First-principles data

formula	case	functional	remark	result
GaN(0001) with 0.75 ML OH and 0.25 ML H2O together capping every top Ga atom	C atom (in C3H9Si; bonded to 3 H and Si; one of 3 alike) of reacted SiMe3Cl (split into C3H10OSi (with OH from the slab, with no bond to the surface) and Cl (on Ga)), coverage 0.95 per nm²	PBEsol ΔSCF on r²SCAN+rVV10 geometries	not checked against measurements; the slab has an unscreened polarization field; the surface is metastable, as it has a lower form; other products may be lower	core-level C 1s binding-energy shift (relative to C bonded to 3 H and Si in gaseous SiMe3Cl) -1.00 eV
bare (-111) surface of monoclinic HfO2	C atom (in C6H18N3Zr; bonded to 3 H and N; one of 6 alike) of the adsorbed product of the step Zr(NMe2)4 → Zr(NMe2)3* + NMe2*, coverage 0.76 per nm²	r²SCAN ΔSCF on r²SCAN+rVV10 geometries	not checked against measurements; the product may have lower forms	core-level C 1s binding-energy shift (relative to C bonded to 3 H and N in gaseous Zr(NMe2)4, a mean over 8 such atoms) -0.12 eV; initial-state part of the C 1s shift (relative to C bonded to 3 H and N in gaseous Zr(NMe2)4, a mean over 8 such atoms) 1.04 eV; final-state (screening) part of the C 1s shift (relative to C bonded to 3 H and N in gaseous Zr(NMe2)4, a mean over 8 such atoms) -1.16 eV
β-Si3N4(0001) with 6.0 NH2 and 6.0 NH per nm²	C atom (in a molecule with no bond to the surface; bonded to 2 C and Si) of intact adsorbed SiPh(OMe)3, coverage 0.67 per nm²	HSE06 ΔSCF on r²SCAN+rVV10 geometries	not checked against measurements; less sure, as electrons probably drifted into a level that the hole pulls down	core-level C 1s binding-energy shift (relative to C bonded to 2 C and Si in gaseous SiPh(OMe)3) -0.71 eV
clean Ir(111)	C atom (in C7H9; bonded to 2 H and 2 C) of the adsorbed product of the step Ru(EtCp)2 → Ru(EtCp)* + EtCp*, coverage 0.98 per nm²	PBEsol ΔSCF on r²SCAN+rVV10 geometries	not checked against measurements; the product may have lower forms	core-level C 1s binding-energy shift (relative to C bonded to 2 H and 2 C in gaseous Ru(EtCp)2, after adding the adsorbate-free surface's work function) -0.18 eV
clean (111) surface of Cu2O	C atom (in C13H17HfO; bonded to 3 H and C; one of 2 alike) of reacted Hf(MeCp)2Me(OMe) (split into C13H17HfO (on O) and CH3 (on Cu)), coverage 0.81 per nm²	HSE06 ΔSCF on r²SCAN+rVV10 geometries	not checked against measurements; another termination may be more stable; the surface is metastable, as it has a lower form; includes a rearrangement of the slab; other products may be lower	core-level C 1s binding-energy shift (relative to C bonded to 3 H and C in gaseous Hf(MeCp)2Me(OMe)) -0.28 eV
hydroxylated wurtzite ZnO(0001) (5.6 bridging OH/nm²)	C atom (in C2H5OZn; bonded to 3 H and C) of the adsorbed product of the step O-ZnEt* + N2O → O-Zn(OEt)* + N2 (earlier: ZnEt2 binds at O-H and loses Et as C2H6), coverage 0.92 per nm²	r²SCAN ΔSCF on r²SCAN+rVV10 geometries	not checked against measurements; the slab has an unscreened polarization field; the product may have lower forms	core-level C 1s binding-energy shift (relative to C bonded to 3 H and C in gaseous ZnEt2) -2.42 eV; initial-state part of the C 1s shift (relative to C bonded to 3 H and C in gaseous ZnEt2) -1.02 eV; final-state (screening) part of the C 1s shift (relative to C bonded to 3 H and C in gaseous ZnEt2) -1.40 eV
clean Ti(0001)	C atom (in C5H7O; bonded to 2 C, and to 3 Ti of the surface) of reacted acetylacetone (enol) (split into C5H7O (on Ti), O (on Ti) and H (on Ti)), coverage 0.84 per nm²	RPBE ΔSCF on r²SCAN+rVV10 geometries	not checked against measurements; other products may be lower	core-level C 1s binding-energy shift (relative to C bonded to O and 2 C in gaseous Hacac, 1.25, 1.43 and 1.50 Å from its heavy neighbours, after adding the adsorbate-free surface's work function) -4.70 eV
Si(100)-(2×1), with one F on each dimer atom	C atom (in C2H8NSi; bonded to 3 H and N; one of 2 alike) of reacted SiH3(NMe2) (split into C2H8FNSi (with F from the slab, with no bond to the surface) and H (on Si)), coverage 0.85 per nm²	r²SCAN ΔSCF on r²SCAN+rVV10 geometries	not checked against measurements; other products may be lower	core-level C 1s binding-energy shift (relative to C bonded to 3 H and N in gaseous SiH3(NMe2)) -0.14 eV; initial-state part of the C 1s shift (relative to C bonded to 3 H and N in gaseous SiH3(NMe2)) 0.97 eV; final-state (screening) part of the C 1s shift (relative to C bonded to 3 H and N in gaseous SiH3(NMe2)) -1.11 eV
clean (001) face of TiSi2 in the C54 structure	C atom (bonded to H and 2 C; one of 5 alike) of intact adsorbed aniline, coverage 0.64 per nm²	PBEsol ΔSCF on r²SCAN+rVV10 geometries	not checked against measurements; the thin slab distorts; the surface is metastable, as it has a lower form; a bond of the surface opens	core-level C 1s binding-energy shift (relative to C bonded to H and 2 C in gaseous aniline, a mean over 5 such atoms, after adding the adsorbate-free surface's work function) -1.40 eV
SiO2/4H-SiC(1-100)	C atom (bonded to 4 Si at 1.82 to 2.00 Å; 2.0 Å from the defect's centre; 0.3 Å into the 4H-SiC from the interface) at a Si dangling bond (backed by three C) (charge -1; at the interface) in a stack	r²SCAN ΔSCF on HSE06 geometries	atoms' shifts narrowly missed their lab check; one small model of the interface	core-level C 1s binding-energy shift (relative to the same atom without the defect) -1.01 eV
cubic BN	Si_B–C_N pair, charge 0, atom: C with 3 B at 1.55 Å and 1 Si at 1.69 Å, part of the defect	HSE06 ΔSCF on r²SCAN geometries	such values missed their lab check	core-level C 1s binding-energy shift (relative to C on N's site at charge -1) 1.14 eV
clean Cu(111)	C atom (bonded to N and 3 C; one of 2 alike) of intact adsorbed SiH2(NHtBu)2, coverage 0.67 per nm²	r²SCAN ΔSCF on r²SCAN+rVV10 geometries	not checked against measurements; a charge-transfer final state, so the main line may lie higher	core-level C 1s binding-energy shift (relative to C bonded to N and 3 C in gaseous SiH2(NHtBu)2, after adding the adsorbate-free surface's work function) -0.21 eV; final-state (screening) part of the C 1s shift (relative to C bonded to N and 3 C in gaseous SiH2(NHtBu)2, after adding the adsorbate-free surface's work function) -1.51 eV